[ωB97X-D3(BJ)] the product complex of the gas-phase ligand exchange Pt(MeCp)(CH3)3 + Al(C2H5)3 → Pt(C2H5)(MeCp)(CH3)2 + Al(C2H5)2(CH3), singlet: Al–C separation for the bond created by the reaction = 1.96 angstrom, bond order (Mayer) of the Al–C bond formed on going from reactants to products = 1.17
[ωB97X-D3(BJ)] gas-phase proton-transfer reaction AlH(CH₃)(NH₂) + NH₃ → AlH(NH₂)₂ + CH₄: first reactant's reacting Al–C bond length = 1.95 angstrom, Al–C Mayer bond order in the first reactant (reacting bond) = 1.08, Hirshfeld charge q_Al in reactant 1 = 0.54 e, length of the reacting H–N bond in the second reactant = 1.01 angstrom, MBO(H–N) for the reacting bond in the second reactant = 1.00
[ωB97X-D3(BJ)] pre-reaction complex of the gas-phase protolysis Al(C₂H₅)₂(CH₃O) + CH₃OH → Al(C₂H₅)(CH₃O)₂ + C₂H₆, singlet: Al–C distance (bond broken in the reaction) = 1.96 angstrom, Mayer bond order of the Al–C bond broken in the reaction = 1.01, H–O distance (bond broken in the reaction) = 0.98 angstrom, Mayer bond order of the H–O bond broken in the reaction = 0.90, Al–O separation for the bond created by the reaction = 1.99 angstrom, bond order (Mayer) of the Al–O bond formed on going from reactants to products = 0.48